Within PW91, Ag2PbPBr (space group Cmmm) (on the lattice of K2PbPBr) is found to have a calculated VBM–CBM gap of 0.00 eV.